First-principles data

When the reaction O-H* + Y(MeCp)3 → O-Y(MeCp)2* + MeCpH (first ligand exchange) on hydroxylated (101) surface of α-cristobalite SiO2, 4.9 OH nm⁻², all single silanols (in-plane supercell area 1.63 nm²) is calculated with ωB97M-V//r2SCAN+rVV10 (remark: r2SCAN+rVV10 missed its lab check on barriers), the barrier height referenced to the adsorbed state is 0.78 eV, the apparent activation energy (TS relative to the separated reactants) is -0.70 eV, the energy barrier of the reverse surface reaction, from adsorbed products is 0.92 eV and the overall kinetic barrier for reaction and desorption (largest cumulative climb between any state and a later one) is 0.79 eV. When a nitrogen interstitial in monoclinic HfO2 (P21/c) (total magnetization (μB): 0 for q = +1, 1 for q = 0, metastable minimum for q = 0) is calculated with r²SCAN (remark: one vibration describes it poorly; from an extrapolated curve; such values missed their lab check), the Huang–Rhys factor S for relaxation in charge state 0 from the geometry of charge state +1 is 110. When the reaction SiH3Cl(g) → SiH2Cl* + H* (dissociative adsorption) at two bonded surface atoms (bare Ge and bare Ge) on otherwise H-covered Ge(110) (1.36 nm² cell) is calculated with r2SCAN+rVV10, the Si-Ge bond length of the newly formed bond in the product is 2.39 angstrom and the H-Ge bond length of the newly formed bond in the product is 1.54 angstrom. When the reaction O2* → 2 O* on Ir(111) precovered with 2.9 PF3 per nm² (1.03 nm² cell) is calculated with r2SCAN+rVV10//rev-vdW-DF2 (remark: the same calculation in rev-vdW-DF2 missed its lab check on clean surfaces' barriers; any barrier to entering the layer is left out), the TS energy vs. gas-phase reactant is -1.29 eV. We ran r²SCAN on a Zn atom (bonded to 4 O; 3.83 Å from the defect) at an O vacancy (charge +2; the missing O was bonded to 4 Zn; nearest metals Zn at 2.1 Å, Zn at 2.5 Å, Zn at 2.6 Å, Zn at 2.7 Å and Zn at 3.7 Å) in amorphous indium zinc oxide with an atomic In:Zn ratio of 1:5 (remark: such values missed their lab check; a learned potential made the glass; includes a lasting rearrangement of the glass) and found that its electric quadrupole interaction constant C_Q(⁶⁷Zn) is -17.9 MHz and its ηQ is 0.79. We ran r²SCAN on an In atom (neighbours O at 2.03, 2.17, 2.20, 2.28 and 2.42 Å; H at 1.80 Å; nearest metal Ga at 2.96 Å; 1.8 Å from the defect) at interstitial H (charge -1; as H on metal; nearest metals In at 1.8 Å, Zn at 1.9 Å, Zn at 2.1 Å, Zn at 2.3 Å and In at 3.2 Å) in amorphous InGaZnO4 (cooled at 3 K/ps) (remark: such values missed their lab check, which had only other elements; a learned potential made the glass; usually not the lowest form at this charge; includes a lasting rearrangement of the glass) and found that its ¹¹⁵In nuclear quadrupole coupling constant (C_Q) is -363 MHz and its ηQ is 0.61. We ran PBE0-D3(BJ) on the gas-phase reaction LaMeCl2 → LaCl2 + Me (remark: not checked against measurements) and found that its DH_298 (bond dissociation enthalpy) is 268.9 kJ/mol and its entropy change of the reaction at 298 K and 1 bar is 126 J/(mol K). When the gas-phase dissociation Cu(acac) → Cu + acac (acac: acetylacetonato) is calculated with PBE0-D3(BJ)//ωB97X-D3(BJ) (remark: not checked against measurements), the BDE(0 K) is 3.23 eV. We ran optB88-vdW//rev-vdW-DF2 on CH2CHCC adsorbed on Al-terminated Al3Ta(110) (remark: the same calculation in rev-vdW-DF2 missed its lab check) and found that its formation energy relative to CH4(g) and H2(g) is 4.94 eV. When antisite nitrogen on the silicon sublattice in beta-Si3N4 (P63/m) (total spin moment of 0 μB in the +1 charge state and 1 μB in the 0 charge state) is calculated with HISS (remark: a lower electronic state was found; such values missed their lab check), the vertical PL energy, conduction band electron captured by the defect at q = +1 is 2.02 eV, the vertical photoionization energy for electron emission from charge state 0 is 6.46 eV, the vertical PL energy, valence band hole captured by the defect at q = 0 is 0.16 eV and the vertical valence-band-to-defect transition energy, initial charge +1 is 4.61 eV. When an In atom (bonded to 5 O; 3.86 Å from the defect) at interstitial H (charge +1; as a hydroxyl; nearest metals Ga at 2.4 Å, In at 2.7 Å, Ga at 3.0 Å, Ga at 3.0 Å and In at 3.1 Å) in amorphous indium gallium oxide with an atomic In:Ga ratio of 1:1 is calculated with r²SCAN (remark: not checked against measurements; a learned potential made the glass; without the cell's charged background, about 0.2 eV higher per unit of positive charge; with the core hole its sign may differ), the In 1s BE shift (initial state only) vs. mean In BE of the defect-free film is 0.40 eV and the initial-state chemical shift of the In 1s XPS binding energy from the same atom's defect-free value is -0.04 eV. We ran RPBE-D3//r2SCAN+rVV10 on BCl3 adsorbed on Si0.5Ge0.5(100) with OH on the Si and H on the Ge of each dimer, on alternate sides of the row (not dissociated, surface concentration 0.82E14 cm-2) (remark: not checked against measurements; one random arrangement of the alloy) and found that its adsorption energy E_ads (negative = exothermic) is -0.63 eV.